Computed values

P₂PbZn (No. 122), (001) plane strained biaxially by +1%; r2SCAN+rVV10; E_strained − E_unstrained: 1.431 meV per atom; average of the two in-plane principal stresses (tension taken as positive): 0.959 GPa
Ag₄BiCu₄Sb₃ (No. 215); HSE; enthalpy of formation: 0.0 eV atom⁻¹